DFT results

| Compound | System | Functional | Remark | Result |
|---|---|---|---|---|
| non-crystalline SiO2 with 4.1 surface OH groups per square nanometer | reaction [C4H12NSi]* + Ru(C6H6)(chd) → [C4H12NSi]Ru(C6H6)* + chd (Ru(C6H6)(chd) = (benzene)(1,3-cyclohexadiene)ruthenium) at a full inhibitor layer of bis(dimethylamino)dimethylsilane (bound by SiMe2(NMe2)2 + H* → SiC4H12N* + C2H7N; 2.1 per nm²), less one molecule per cell,, surface cell area 1.45 nm² | HSE06-D3(BJ)//r2SCAN+rVV10 | not checked against measurements; a spectator ligand has slipped on or left its metal; an unconfirmed saddle; one patch of a glass that a learned potential made; the reference layer relaxed to a lower form; the slab has a lower form | ΔE_TS (vs. separated reactants) 1.99 eV; activation energy from the adsorbed state 2.89 eV |
| amorphous Al2O3 with 7.2 OH per nm² | reaction O-H* + AlMe3 → O-AlMe2* + CH4 (AlMe3 = trimethylaluminium) at a full inhibitor layer of bis(dimethylamino)dimethylsilane (bound by SiMe2(NMe2)2 + H* → SiC4H12N* + C2H7N; 1.8 per nm²), less one molecule per cell,, 1.11 nm² cell | ωB97M-V//r2SCAN+rVV10 | not checked against measurements; one patch of a glass that a learned potential made; the slab has a lower form | ΔE_TS (vs. separated reactants) -0.90 eV; activation energy from the adsorbed state 0.88 eV; change in transition-state energy on inhibition, inhibited minus uninhibited, most favourable site on each surface 0.44 eV; ΔE_r for forming the adsorbed products from the non-interacting reactants -3.06 eV; reaction energy from the separated reactants to the separated products -2.77 eV |
| non-crystalline HfO2 with 6.7 surface OH groups per square nanometer | reaction [C4H9S]* + Hf(NEtMe)4 → NEtMe* + [C4H9S]Hf(NEtMe)3 (Hf(NEtMe)4 = tetrakis(ethylmethylamido)hafnium) at a full inhibitor layer of butanethiol (bound by BuSH + OH* → C4H9S* + H2O; 3.3 per nm²), less one molecule per cell,, surface cell area 1.19 nm² | rev-vdW-DF2//r2SCAN+rVV10 | not checked against measurements; an unconfirmed saddle; one patch of a glass that a learned potential made | ΔE_TS (vs. separated reactants) 0.59 eV; activation energy from the adsorbed state 1.61 eV |
| clean ruthenium (0001) surface | reaction [C6H15O3Si]* + Ru(dmbd)(CO)3 → [C6H15O3Si]Ru(dmbd)(CO)2* + CO (Ru(dmbd)(CO)3 = tricarbonyl(2,3-dimethylbutadiene)ruthenium) at a full inhibitor layer of trimethoxy(propyl)silane (bound by Si(nPr)(OMe)3 → SiC6H15O3* + ½ H2; 1.9 per nm²), surface cell area 1.57 nm² | r2SCAN+rVV10 | not checked against measurements | ΔE_TS (vs. separated reactants) 1.21 eV; activation energy from the adsorbed state 1.77 eV; ΔE_r for forming the adsorbed products from the non-interacting reactants 1.04 eV; reaction energy from the separated reactants to the separated products 1.22 eV |
| β-Si3N4(0001) with 6.0 OH and 6.0 NH per nm² | reaction Ru(tmm)(CO)3 → Ru(tmm)(CO)2* + CO (Ru(tmm)(CO)3 = tricarbonyl(trimethylenemethane)ruthenium) at a full inhibitor layer of (dimethylamino)trimethylsilane (bound by SiMe3(NMe2) + H* → SiC3H9* + C2H7N; 2.0 per nm²), 1.50 nm² cell | HSE06-D3(BJ)//r2SCAN+rVV10 | not checked against measurements; a higher saddle may lie on the way; an unconfirmed saddle; the slab has a lower form | ΔE_TS (vs. separated reactants) 2.52 eV; activation energy from the adsorbed state 2.99 eV; change in transition-state energy on inhibition, inhibited minus uninhibited, most favourable site on each surface 1.38 eV |
| clean tungsten (110) surface | reaction [C2H6N]* + AlMe2(OiPr) → Me* + [C2H6N]AlMe(OiPr) (AlMe2(OiPr) = isopropoxodimethylaluminium) at a full inhibitor layer of bis(dimethylamino)dimethylsilane (bound by SiMe2(NMe2)2 → SiC4H12N* + C2H6N*; 1.3 per nm²), surface cell area 1.48 nm² | rev-vdW-DF2//r2SCAN+rVV10 | not checked against measurements; the top may be a constrained point on the way into the layer | ΔE_TS (vs. separated reactants) 0.80 eV |